amorphous oxide of Ga and Zn in the atomic ratio 1:5, Ga atom (bonded to 4 O; 3.85 Å from the defect) at an O vacancy holding one H (charge -1; as H on metal; the missing O was bonded to 1 Ga and 3 Zn; nearest metals Zn at 1.6 Å, Zn at 2.2 Å, Zn at 2.2 Å, Ga at 2.3 Å and Zn at 3.3 Å)
functional: r2SCAN
remark: not checked against measurements; a learned potential made the glass; it may ionize in a larger cell; metals trap two of the electrons, and in HSE06 such forms are almost never as stable as charge +1; without the cell's charged background, about 0.2 eV higher per unit of positive charge; with the core hole its sign may differ
Ga 1s XPS binding energy shift (initial-state approximation) referenced to the mean of all Ga sites in the defect-free film: -0.18 eV
Ga 1s binding energy shift without final-state effects, relative to the same atom in the absence of the defect: 0.35 eV

amorphous oxide of Ga and Zn in the atomic ratio 2:1, Ga atom (bonded to 4 O; 3.23 Å from the defect) at an O vacancy (charge 0; the missing O was bonded to 2 Ga and 1 Zn; nearest metals Zn at 1.6 Å, Ga at 1.7 Å, Ga at 2.4 Å, Ga at 3.1 Å and Ga at 3.2 Å)
functional: r2SCAN
remark: not checked against measurements; a learned potential made the glass; with the core hole its sign may differ
Ga 1s XPS binding energy shift (initial-state approximation) referenced to the mean of all Ga sites in the defect-free film: 0.06 eV
Ga 1s binding energy shift without final-state effects, relative to the same atom in the absence of the defect: 0.15 eV

amorphous indium gallium zinc oxide with an atomic ratio of In:Ga:Zn = 1:2:1, Ga atom (bonded to 4 O; to 5 O without the defect; 2.13 Å from the defect) at an O vacancy (charge +2; the missing O was bonded to 2 In, 1 Ga and 1 Zn; nearest metals Ga at 2.1 Å, In at 2.3 Å, Zn at 2.6 Å, In at 3.1 Å and Zn at 3.3 Å)
functional: r2SCAN
remark: not checked against measurements; a learned potential made the glass; without the cell's charged background, about 0.2 eV higher per unit of positive charge; with the core hole its sign may differ
Ga 1s XPS binding energy shift (initial-state approximation) referenced to the mean of all Ga sites in the defect-free film: -0.08 eV
Ga 1s binding energy shift without final-state effects, relative to the same atom in the absence of the defect: 0.19 eV

amorphous indium gallium zinc oxide with an atomic ratio of In:Ga:Zn = 1:4:1, Ga atom (with a share of the trapped electrons; neighbours O at 1.86, 1.86 and 1.95 Å; nearest metal In at 2.59 Å; 3.9 Å from the defect) at interstitial H (charge -1; as a hydroxyl; nearest metals Ga at 2.5 Å, Zn at 2.5 Å, Ga at 2.5 Å, Ga at 2.5 Å and Ga at 2.7 Å)
functional: r2SCAN
remark: not checked against measurements; a learned potential made the glass; metals trap two of the electrons, and in HSE06 such forms are almost never as stable as charge +1; includes a lasting rearrangement of the glass; without the cell's charged background, about 0.2 eV higher per unit of positive charge; with the core hole its sign may differ
Ga 1s XPS binding energy shift (initial-state approximation) referenced to the mean of all Ga sites in the defect-free film: 0.25 eV
Ga 1s binding energy shift without final-state effects, relative to the same atom in the absence of the defect: 0.45 eV

amorphous oxide of Ga and Zn in the atomic ratio 1:2, Ga atom (bonded to 4 O; 3.79 Å from the defect) at interstitial H (charge -1; as H on metal; nearest metals Ga at 1.5 Å, Ga at 2.6 Å, Zn at 2.9 Å, Zn at 3.0 Å and Ga at 3.1 Å)
functional: r2SCAN
remark: not checked against measurements; a learned potential made the glass; usually not the lowest form at this charge; includes a lasting rearrangement of the glass; without the cell's charged background, about 0.2 eV higher per unit of positive charge; with the core hole its sign may differ
Ga 1s XPS binding energy shift (initial-state approximation) referenced to the mean of all Ga sites in the defect-free film: 0.03 eV
Ga 1s binding energy shift without final-state effects, relative to the same atom in the absence of the defect: 0.12 eV

amorphous oxide of Ga and Zn in the atomic ratio 5:1, Ga atom (bonded to 4 O; 3.41 Å from the defect) at an O vacancy holding two H (charge +2; as one H on metal and a hydroxyl; the missing O was bonded to 2 Ga and 1 Zn; nearest metals Ga at 1.8 Å, Ga at 2.1 Å, Zn at 2.5 Å, Ga at 2.9 Å and Ga at 3.1 Å)
functional: r2SCAN
remark: not checked against measurements; a learned potential made the glass; without the cell's charged background, about 0.2 eV higher per unit of positive charge; with the core hole its sign may differ
Ga 1s XPS binding energy shift (initial-state approximation) referenced to the mean of all Ga sites in the defect-free film: -0.24 eV
Ga 1s binding energy shift without final-state effects, relative to the same atom in the absence of the defect: 0.06 eV

amorphous oxide of In and Ga in the atomic ratio 1:5, Ga atom (bonded to 4 O; 3.39 Å from the defect) at an O vacancy holding one H (charge -1; as H on metal; the missing O was bonded to 1 In and 2 Ga; nearest metals In at 1.8 Å, Ga at 2.0 Å, Ga at 2.2 Å, Ga at 3.3 Å and Ga at 3.5 Å)
functional: r2SCAN
remark: not checked against measurements; a learned potential made the glass; metals trap two of the electrons, and in HSE06 such forms are almost never as stable as charge +1; without the cell's charged background, about 0.2 eV higher per unit of positive charge; with the core hole its sign may differ
Ga 1s XPS binding energy shift (initial-state approximation) referenced to the mean of all Ga sites in the defect-free film: 0.06 eV
Ga 1s binding energy shift without final-state effects, relative to the same atom in the absence of the defect: -0.11 eV

amorphous In-Ga-Zn oxide (In:Ga:Zn = 2:3:1), Ga atom (bonded to 4 O; 3.93 Å from the defect) at an O vacancy (charge 0; the missing O was bonded to 2 Ga and 1 Zn; nearest metals Ga at 0.9 Å, Ga at 2.0 Å, Zn at 2.2 Å, Zn at 2.9 Å and Ga at 3.2 Å)
functional: r2SCAN
remark: not checked against measurements; a learned potential made the glass; includes a lasting rearrangement of the glass; with the core hole its sign may differ
Ga 1s XPS binding energy shift (initial-state approximation) referenced to the mean of all Ga sites in the defect-free film: -0.36 eV
Ga 1s binding energy shift without final-state effects, relative to the same atom in the absence of the defect: 0.22 eV

amorphous oxide of In and Ga in the atomic ratio 1:1, Ga atom (with a share of the trapped electrons; neighbours O at 1.85, 1.87 and 1.94 Å; nearest metal Ga at 2.45 Å; 1.4 Å from the defect) at an O vacancy (charge 0; the missing O was bonded to 3 Ga; nearest metals Ga at 1.4 Å, Ga at 1.9 Å, Ga at 2.3 Å, In at 3.4 Å and Ga at 3.7 Å)
functional: r2SCAN
remark: not checked against measurements; a learned potential made the glass; with the core hole its sign may differ
Ga 1s XPS binding energy shift (initial-state approximation) referenced to the mean of all Ga sites in the defect-free film: -0.36 eV
Ga 1s binding energy shift without final-state effects, relative to the same atom in the absence of the defect: -0.13 eV

amorphous indium gallium zinc oxide with an atomic ratio of In:Ga:Zn = 5:1:6, Ga atom (bonded to 4 O; 3.93 Å from the defect) at an O vacancy with one H 3.3 Å away (charge -1; as H on metal; the missing O was bonded to 2 In and 2 Zn; the metals nearest to the vacant site are In at 1.6 Å, Zn at 1.8 Å, Zn at 2.0 Å, Zn at 2.3 Å and Zn at 3.6 Å)
functional: r2SCAN
remark: not checked against measurements; a learned potential made the glass; it may ionize in a larger cell; metals trap two of the electrons, and in HSE06 such forms are almost never as stable as charge +1; without the cell's charged background, about 0.2 eV higher per unit of positive charge; with the core hole its sign may differ
Ga 1s XPS binding energy shift (initial-state approximation) referenced to the mean of all Ga sites in the defect-free film: 0.40 eV
Ga 1s binding energy shift without final-state effects, relative to the same atom in the absence of the defect: 0.04 eV

amorphous InGaZnO4 (cooled at 3 K/ps), Ga atom (bonded to 5 O; 3.72 Å from the defect) at interstitial H (charge -1; as a hydroxyl; nearest metals Zn at 2.5 Å, In at 2.6 Å, In at 2.7 Å, In at 2.7 Å and In at 2.7 Å)
functional: r2SCAN
remark: not checked against measurements; a learned potential made the glass; metals trap two of the electrons, and in HSE06 such forms are almost never as stable as charge +1; includes a lasting rearrangement of the glass; without the cell's charged background, about 0.2 eV higher per unit of positive charge; with the core hole its sign may differ
Ga 1s XPS binding energy shift (initial-state approximation) referenced to the mean of all Ga sites in the defect-free film: 0.07 eV
Ga 1s binding energy shift without final-state effects, relative to the same atom in the absence of the defect: 0.06 eV

amorphous In-Ga-Zn oxide (In:Ga:Zn = 1:3:2), Ga atom (bonded to 5 O; 3.35 Å from the defect) at an O vacancy holding two H (charge +2; as one H on metal and a hydroxyl; the missing O was bonded to 1 Ga and 3 Zn; nearest metals Zn at 1.8 Å, Zn at 1.9 Å, Ga at 2.2 Å, Zn at 2.9 Å and Ga at 3.3 Å)
functional: r2SCAN
remark: not checked against measurements; a learned potential made the glass; without the cell's charged background, about 0.2 eV higher per unit of positive charge; with the core hole its sign may differ
Ga 1s XPS binding energy shift (initial-state approximation) referenced to the mean of all Ga sites in the defect-free film: 0.03 eV
Ga 1s binding energy shift without final-state effects, relative to the same atom in the absence of the defect: 0.17 eV

amorphous form of Ga$_{2}$O$_{3}$, Ga atom (bonded to 4 O; 3.73 Å from the defect) at an O vacancy with one H 3.0 Å away (charge -1; as H on metal; the missing O was bonded to 3 Ga; the metals nearest to the vacant site are Ga at 1.5 Å, Ga at 1.8 Å, Ga at 2.3 Å, Ga at 3.2 Å and Ga at 3.5 Å)
functional: r2SCAN
remark: not checked against measurements; a learned potential made the glass; metals trap two of the electrons; without the cell's charged background, about 0.2 eV higher per unit of positive charge; with the core hole its sign may differ
Ga 1s XPS binding energy shift (initial-state approximation) referenced to the mean of all Ga sites in the defect-free film: 0.19 eV
Ga 1s binding energy shift without final-state effects, relative to the same atom in the absence of the defect: 0.05 eV

amorphous In-Ga oxide (In:Ga = 3:1), Ga atom (bonded to 4 O; 3.96 Å from the defect) at interstitial H (charge +1; as a hydroxyl; nearest metals In at 2.4 Å, In at 2.6 Å, In at 2.6 Å, In at 2.8 Å and In at 2.9 Å)
functional: r2SCAN
remark: not checked against measurements; a learned potential made the glass; without the cell's charged background, about 0.2 eV higher per unit of positive charge; with the core hole its sign may differ
Ga 1s XPS binding energy shift (initial-state approximation) referenced to the mean of all Ga sites in the defect-free film: 0.41 eV
Ga 1s binding energy shift without final-state effects, relative to the same atom in the absence of the defect: 0.17 eV

amorphous oxide of In and Ga in the atomic ratio 1:2, Ga atom (bonded to 4 O; 2.37 Å from the defect) at an O vacancy (charge +2; the missing O was bonded to 3 Ga; nearest metals Ga at 1.9 Å, Ga at 2.1 Å, Ga at 2.4 Å, Ga at 3.1 Å and In at 3.3 Å)
functional: r2SCAN
remark: not checked against measurements; a learned potential made the glass; without the cell's charged background, about 0.2 eV higher per unit of positive charge; with the core hole its sign may differ
Ga 1s XPS binding energy shift (initial-state approximation) referenced to the mean of all Ga sites in the defect-free film: 0.58 eV
Ga 1s binding energy shift without final-state effects, relative to the same atom in the absence of the defect: 0.32 eV

amorphous indium gallium zinc oxide with an atomic ratio of In:Ga:Zn = 1:3:6, Ga atom (with a share of the trapped electrons; neighbours O at 1.90, 1.92 and 1.96 Å; nearest metal Zn at 2.43 Å; 3.41 Å from the defect) at interstitial H (charge -1; as a hydroxyl; nearest metals Ga at 2.5 Å, Zn at 2.5 Å, In at 3.0 Å, In at 3.0 Å and Ga at 3.0 Å)
functional: r2SCAN
remark: not checked against measurements; a learned potential made the glass; it may ionize in a larger cell; metals trap two of the electrons, and in HSE06 such forms are almost never as stable as charge +1; without the cell's charged background, about 0.2 eV higher per unit of positive charge; with the core hole its sign may differ
Ga 1s XPS binding energy shift (initial-state approximation) referenced to the mean of all Ga sites in the defect-free film: -0.13 eV
Ga 1s binding energy shift without final-state effects, relative to the same atom in the absence of the defect: -0.68 eV

amorphous indium gallium zinc oxide with an atomic ratio of In:Ga:Zn = 2:1:1, Ga atom (bonded to 4 O; 2.45 Å from the defect) at interstitial H (charge +1; as a hydroxyl; nearest metals Ga at 2.4 Å, Ga at 2.6 Å, Ga at 2.8 Å, In at 3.1 Å and Zn at 3.1 Å)
functional: r2SCAN
remark: not checked against measurements; a learned potential made the glass; without the cell's charged background, about 0.2 eV higher per unit of positive charge; with the core hole its sign may differ
Ga 1s XPS binding energy shift (initial-state approximation) referenced to the mean of all Ga sites in the defect-free film: 0.09 eV
Ga 1s binding energy shift without final-state effects, relative to the same atom in the absence of the defect: 0.06 eV

amorphous indium gallium zinc oxide with an atomic ratio of In:Ga:Zn = 3:1:1, Ga atom (bonded to 4 O; to 6 O without the defect; 2.65 Å from the defect) at interstitial H (charge -1; as a hydroxyl; nearest metals Ga at 2.5 Å, In at 2.6 Å, In at 2.6 Å, Ga at 2.6 Å and In at 3.1 Å)
functional: r2SCAN
remark: not checked against measurements; a learned potential made the glass; metals trap two of the electrons, and in HSE06 such forms are almost never as stable as charge +1; without the cell's charged background, about 0.2 eV higher per unit of positive charge; with the core hole its sign may differ
Ga 1s XPS binding energy shift (initial-state approximation) referenced to the mean of all Ga sites in the defect-free film: 0.08 eV
Ga 1s binding energy shift without final-state effects, relative to the same atom in the absence of the defect: 0.40 eV

amorphous oxide of In and Ga in the atomic ratio 2:1, Ga atom (neighbours O at 1.83, 1.86, 1.86, 2.02 and 2.34 Å; nearest metal In at 3.11 Å; 3.08 Å from the defect) at interstitial H (charge +1; as a hydroxyl; nearest metals Ga at 2.4 Å, In at 2.6 Å, Ga at 2.8 Å, Ga at 2.9 Å and In at 3.0 Å)
functional: r2SCAN
remark: not checked against measurements; a learned potential made the glass; without the cell's charged background, about 0.2 eV higher per unit of positive charge; with the core hole its sign may differ
Ga 1s XPS binding energy shift (initial-state approximation) referenced to the mean of all Ga sites in the defect-free film: 0.18 eV
Ga 1s binding energy shift without final-state effects, relative to the same atom in the absence of the defect: 0.52 eV

amorphous oxide of Ga and Zn in the atomic ratio 1:1, Ga atom (bonded to 4 O; 3.54 Å from the defect) at an O vacancy holding one H (charge -1; as H on metal; the missing O was bonded to 2 Ga and 1 Zn; nearest metals Ga at 1.9 Å, Zn at 2.1 Å, Ga at 2.6 Å, Zn at 3.0 Å and Zn at 3.1 Å)
functional: r2SCAN
remark: not checked against measurements; a learned potential made the glass; metals trap two of the electrons; without the cell's charged background, about 0.2 eV higher per unit of positive charge; with the core hole its sign may differ
Ga 1s XPS binding energy shift (initial-state approximation) referenced to the mean of all Ga sites in the defect-free film: -0.24 eV
Ga 1s binding energy shift without final-state effects, relative to the same atom in the absence of the defect: -0.02 eV

amorphous indium gallium zinc oxide with an atomic ratio of In:Ga:Zn = 3:2:1, Ga atom (bonded to 4 O; 3.17 Å from the defect) at interstitial H (charge +1; as a hydroxyl; nearest metals In at 2.5 Å, Zn at 2.5 Å, Zn at 2.8 Å, In at 2.9 Å and In at 3.0 Å)
functional: r2SCAN
remark: not checked against measurements; a learned potential made the glass; without the cell's charged background, about 0.2 eV higher per unit of positive charge; with the core hole its sign may differ
Ga 1s XPS binding energy shift (initial-state approximation) referenced to the mean of all Ga sites in the defect-free film: 0.04 eV
Ga 1s binding energy shift without final-state effects, relative to the same atom in the absence of the defect: -0.01 eV

amorphous indium gallium zinc oxide with an atomic ratio of In:Ga:Zn = 1:1:4, Ga atom (bonded to 4 O; 3.86 Å from the defect) at an O vacancy (charge 0; the missing O was bonded to 4 Zn; nearest metals Zn at 1.6 Å, Zn at 1.9 Å, Zn at 1.9 Å, Zn at 3.0 Å and In at 3.6 Å)
functional: r2SCAN
remark: not checked against measurements; a learned potential made the glass; with the core hole its sign may differ
Ga 1s XPS binding energy shift (initial-state approximation) referenced to the mean of all Ga sites in the defect-free film: -0.29 eV
Ga 1s binding energy shift without final-state effects, relative to the same atom in the absence of the defect: 0.06 eV

amorphous In-Ga-Zn oxide (In:Ga:Zn = 1:1:2), Ga atom (bonded to 4 O; 3.75 Å from the defect) at an O vacancy with one H 3.1 Å away (charge -1; as H on metal; the missing O was bonded to 2 Ga and 1 Zn; the metals nearest to the vacant site are In at 1.8 Å, Zn at 2.1 Å, Ga at 2.7 Å, In at 3.0 Å and Ga at 3.1 Å)
functional: r2SCAN
remark: not checked against measurements; a learned potential made the glass; it may ionize in a larger cell; metals trap two of the electrons, and in HSE06 such forms are almost never as stable as charge +1; without the cell's charged background, about 0.2 eV higher per unit of positive charge; with the core hole its sign may differ
Ga 1s XPS binding energy shift (initial-state approximation) referenced to the mean of all Ga sites in the defect-free film: -0.13 eV
Ga 1s binding energy shift without final-state effects, relative to the same atom in the absence of the defect: 0.08 eV